compound, system, functional, remark, initial-state O 1s binding-energy shift (relative to its element's mean in the defect-free film) [eV], initial-state O 1s binding-energy shift (relative to the same atom without the defect) [eV]
amorphous InGaZnO₄ (a-InGaZnO₄), "O atom (bonded to 4 Zn; 3.18 Å from the defect) at an O vacancy (charge 0; the missing O was bonded to 2 In and 2 Zn; nearest metals In at 1.7 Å, Zn at 1.8 Å, In at 2.4 Å, Ga at 3.0 Å and Zn at 3.5 Å)", r2SCAN, not checked against measurements; a learned potential made the glass; includes a lasting rearrangement of the glass; with the core hole its sign may differ, -0.14, -0.28
a-In–Ga–Zn–O with cation ratio In:Ga:Zn = 1:2:1, "O atom (bonded to 3 In and 1 Ga; 3.71 Å from the defect) at interstitial H (charge +1; as a hydroxyl; nearest metals In at 2.5 Å, Ga at 2.5 Å, In at 2.6 Å, Ga at 3.0 Å and Ga at 3.0 Å)", r2SCAN, "not checked against measurements; a learned potential made the glass; includes a lasting rearrangement of the glass; without the cell's charged background, about 0.2 eV higher per unit of positive charge; with the core hole its sign may differ", 0.32, 0.04